{"compound": "Si(100)-(2×1), with one OH and one H on each dimer, and every OH on the same side of the row", "system": "surface O atom (bonded to H and Si, and to Mg of the adsorbate; donating an H bond to O; level with the adsorbate-free surface's top heavy atom) beside intact adsorbed MgCp2, coverage 0.85 per nm²", "method": "HSE06 ΔSCF on r2SCAN+rVV10 geometries", "remark": "its lab check passed, but had no case like this", "core-level O 1s binding energy (from the vacuum level of the adsorbate-free surface, calibrated to one measured line) [eV]": 536.66}
{"compound": "clean (100)-oriented TiN surface", "system": "reaction [C6H5N]H* + Mo(NMe2)4 → [C6H5N]Mo(NMe2)3* + HNMe2 (Mo(NMe2)4 = tetrakis(dimethylamido)molybdenum) at a full inhibitor layer of aniline (bound by aniline → C6H6N* + ½ H2; 4.5 per nm²), less one molecule per cell,, cell footprint 1.78 nm², gas pressure set to 10 Pa", "method": "transition-state theory on rev-vdW-DF2//r2SCAN+rVV10", "remark": "not checked against measurements; with estimated vibrations", "log10 of the net rate per site in s⁻¹, ignoring competing reactions (150 °C)": -25.7, "log10 of the net rate per site in s⁻¹, ignoring competing reactions (250 °C)": -22.1, "log10 of the net rate per site in s⁻¹, ignoring competing reactions (350 °C)": -19.6}
{"compound": "gaseous [MoEt4]2", "method": "PBE0-D3(BJ)", "remark": "a ground state's spin is unsure", "energy of the quintet relative to the singlet [kJ/mol]": 0.2}
{"compound": "gas-phase electron-impact dissociative ionization e + SnHBr → SnBr⁺ + H + 2e", "method": "ωB97M-V//ωB97X-D3(BJ)", "remark": "not checked against measurements", "thermochemical threshold energy at 0 K [eV]": 9.59}
{"compound": "elementary step CH2CHCCH* + * → CH2CHCC* + H* on Mo(111)", "method": "rev-vdW-DF2", "remark": "this method missed its lab check", "activation barrier from the adsorbed reactant [eV]": 0.37, "energy of the transition state relative to the gas-phase reactant [eV]": -3.72}
{"compound": "Cl/Ge(111)", "system": "reaction GeH2(g) + Cl* → GeH2Cl* (insertion in a surface bond) at a surface Ge atom, surface cell area 1.25 nm²", "method": "RPBE//r2SCAN+rVV10", "remark": "not checked against measurements; other bonds change too; the saddle may be that of another motion", "activation barrier (from the adsorbed state) [eV]": 0.49, "transition-state energy (relative to the separated reactants) [eV]": 0.30, "reverse barrier [eV]": 1.87}
{"compound": "gaseous AsF2Cl", "system": "name: chlorodifluoroarsine", "method": "r2SCAN-D4//ωB97X-D3(BJ)", "remark": "this method's mean absolute error is over its lab check's limit", "vertical ionization energy [eV]": 11.57}
{"compound": "InGaZnO4 in the amorphous state", "system": "Ga atom (with a share of the trapped electrons; neighbours O at 1.87, 1.93, 1.97 and 2.28 Å; nearest metal Ga at 2.51 Å; 1.59 Å from the defect) at an O vacancy (charge 0; the missing O was bonded to 1 In and 2 Ga; nearest metals Ga at 1.6 Å, Ga at 1.8 Å, In at 2.3 Å, Zn at 2.9 Å and Zn at 3.0 Å)", "method": "HSE06 on r2SCAN geometries", "remark": "such values missed their lab check; a learned potential made the glass", "quadrupole coupling C_Q of ⁷¹Ga [MHz]": -25.0, "field-gradient asymmetry η": 0.58}
{"compound": "originally adsorbate-free β-Si3N4(10-10) following uptake of 3.0 Cl atoms nm⁻²", "system": "reaction 1/2 Cl2(g) → Cl(surface), surface unit cell of 1.32 nm²", "method": "HSE06//r2SCAN+rVV10", "remark": "not checked against measurements; a rebuilt layer, which a real surface needn't reach", "mean reaction energy (from zero up to this coverage) [eV]": -3.07, "mean reaction energy (from 1.5 per nm² up to this coverage) [eV]": -3.12}
{"compound": "dried amorphous SiO2, with strained, exposed Si and 1.4 free OH per nm²", "system": "reaction MoCl5 → MoCl4* + Cl* at a full inhibitor layer of (dimethylamino)trimethylsilane (bound by SiMe3(NMe2) → SiC3H9* + C2H6N*; 0.7 per nm²), 1.45 nm² cell", "method": "HSE06-D3(BJ)//r2SCAN+rVV10", "remark": "not checked against measurements; one patch of a glass that a learned potential made; the slab has a lower form", "transition-state energy (relative to the separated reactants) [eV]": 0.07, "activation barrier (from the adsorbed state) [eV]": 1.06, "reaction energy (from the separated reactants to the adsorbed products) [eV]": -1.55}
{"compound": "H2O adsorbed on fluorinated wurtzite ZnO(10-10), with 11.9 F per nm²", "system": "coverage 0.75 per nm², intact", "method": "RPA+rSE@PBEsol//r2SCAN+rVV10", "remark": "not checked against measurements; the surface is metastable, as it has a lower form", "adsorption energy (negative if bound) [eV]": -0.76}
{"compound": "Al", "space_group": "Fm-3m", "system": "cleavage through a sheet of Pd on Al sites in the (111) plane, 3.63 Pd per nm² or 1 per 4 primitive cells of the plane, neutral cell, cut between atomic planes 2.30 Å apart", "method": "r2SCAN+rVV10 on r2SCAN geometries", "remark": "not checked against measurements", "change in the rigid work of separation per Pd atom (from the pure crystal's) [eV]": 0.07, "peak traction (in rigid separation, estimated at r2SCAN's peak opening) [GPa]": 14.5, "relative change in the peak traction (from the pure crystal's, estimated at r2SCAN's peak opening) [%]": 3.8}
{"compound": "Si(001)-(2×1) with all other surface sites capped by H", "system": "reaction SiHCl3(g) → SiHCl2* + Cl* (dissociative adsorption; SiHCl2 goes to the Si atom and Cl to the Ga atom) at the two atoms of one dimer (bare Si and bare Ga), surface cell area 2.36 nm²", "method": "RPBE//r2SCAN+rVV10", "remark": "not checked against measurements", "adsorption energy before reaction (negative if bound) [eV]": 0.13, "reaction energy (from the separated reactants to the product) [eV]": -0.64}
{"compound": "NbB2 (niobium diboride)", "space_group": "P6/mmm, no. 191", "system": "niobium-site ruthenium", "method": "optB86b-vdW on r2SCAN geometries", "remark": "not checked against measurements", "solution energy (against bulk Ru and bulk Nb) [eV]": 2.48}
{"compound": "W (tungsten)", "space_group": "Im-3m, no. 229", "system": "freestanding 0.73 nm thick membrane with (111) surface orientation, made, 8 monolayers", "method": "PBEsol on rescaled r2SCAN geometries", "remark": "functionals differ widely on its moments", "density of states at the Fermi level [states/(eV atom)]": 1.57}
{"compound": "the aqueous cleavage of the Ge-O bond of GeH3-OH by HF with H3O⁺", "system": "3 further explicit waters, etchant at 1 mol/L, its parts already together, associative path", "method": "DLPNO-CCSD(T)/CBS//B3LYP-D4 plus ωB97M-V/SMD solvation", "remark": "this method missed its lab check; the change with temperature is unreliable; rough, as its top isn't a saddle", "log10 of the Eyring rate per bond in s⁻¹ (80 °C, 1 mol/L of preassociated etchant)": 9.4}
{"compound": "gaseous Si(iBu)Cl3", "system": "name: trichloro(isobutyl)silane", "method": "ωB97X-D3(BJ)", "zero-point energy [eV]": 3.517}
{"compound": "HfO2 (hafnia)", "space_group": "Pca2_1, no. 29", "system": "hafnium-site boron", "method": "DD-RSH-CAM", "remark": "a further charge may be stable; this method missed its lab check", "lowest stable charge [e]": -1}
{"compound": "helium–iridium neutral-atom pair in isolation", "system": "energies in the center-of-mass system, collision at zero impact parameter, lowest state found", "method": "scalar-relativistic LDA", "remark": "not checked against measurements", "distance of closest approach (at 300 eV) [Å]": 0.4737, "distance of closest approach (at 1000 eV) [Å]": 0.3013, "distance of closest approach (at 3000 eV) [Å]": 0.1847}
{"compound": "cristobalite-like germanium diselenide", "space_group": "I-42d, no. 122", "system": "germanium-site gallium, each chemical potential set to the energy per atom of the pure element", "method": "rev-vdW-DF2 with HSE06 band edges", "remark": "not checked against measurements", "formation energy with Fermi level in mid gap [eV]": -0.53, "most stable charge with Fermi level in mid gap [e]": -1}
{"compound": "yttrium-doped wurtzite AlN (16.7% of cation sites) with dopants only in alternate basal planes", "system": "Al40Y8N48 supercell, zero stress, monodomain", "method": "r²SCAN", "remark": "not checked against measurements", "piezoelectric constant e33 [C/m²]": 1.54, "piezoelectric constant e31 [C/m²]": -0.57, "piezoelectric constant e15 [C/m²]": -0.40, "piezoelectric constant e31,f of a clamped film [C/m²]": -1.15}
{"compound": "gas-phase addition reaction of MoOF4 with BH3 giving MoH(BH2O)F4", "method": "ωB97X-D3(BJ)", "transition-state entropy at 298 K and 1 bar (relative to the separated reactants, singlet path, step 1 of 2) [J/(mol K)]": -132.1, "zero-point contribution to the transition-state enthalpy (relative to the separated reactants, singlet path, step 1 of 2) [kJ/mol]": 11.0}
{"compound": "non-crystalline Al2O3 layer over a non-crystalline SiO2 underlayer", "system": "Al atom (bonded to 5 O at 1.73 to 1.91 Å; 4.3 Å into the amorphous Al2O3 from the interface) in a stack", "method": "r2SCAN ΔSCF on HSE06 geometries", "remark": "atoms' shifts narrowly missed their lab check; one small model of the interface; the frozen core made Al's shifts 12% off in test molecules", "core-level Al 2p binding-energy shift (relative to the mean line inside the amorphous Al2O3) [eV]": -0.31}
{"compound": "monoclinic (P21/c) Hf0.5Zr0.5O2 with Sc on 18.8% of the cation sites and compensating vacancies on 4.69% of the O sites", "system": "stress-free, one quasi-random Hf13Zr13Sc6O61 cell", "method": "r2SCAN+rVV10", "remark": "not checked against measurements", "shortest edge of the pseudocubic cell [Å]": 5.132, "middle edge of the pseudocubic cell [Å]": 5.146, "longest edge of the pseudocubic cell [Å]": 5.283}